First-principles data

formula & space group & case & functional & surface energy [J/m^2] \\
\hline
Hf2TiIr2In3 & Amm2 & (010) surface, ending in half a plane of TiIn over In & r²SCAN & 1.52 \\
Nb$_3$VSe$_6$ & P6$_3$22, #182 & (10$\bar{1}$0) surface plane, terminated by a half layer of Nb$_2$Se$_4$ over Nb$_2$VSe$_4$ & r²SCAN & 1.34 \\
PtIn & C2/m & (010) surface, ending in PtIn over PtIn & r²SCAN & 1.09 \\
SrCaZnIn & F$\bar{4}$3m, #216 & (110) surface plane, terminated by SrCaZnIn over SrCaZnIn & r²SCAN & 0.61 \\
TiAsTe & Immm, #71 & (001) surface plane, terminated by Te over Ti & r²SCAN & 0.96 \\
Eu$_2$BiS$_4$ & Pnma, #62 & (101) surface plane, terminated by Bi over S and Eu & r²SCAN & 0.68 \\
Bi2RuO6 & C2/m & (001) surface, ending in Bi over O & r²SCAN & 0.51 \\
Y$_2$Rh$_3$Pt & R$\bar{3}$m, #166 & (0001) surface plane, terminated by a half layer of Pt over Y & r²SCAN & 1.88 \\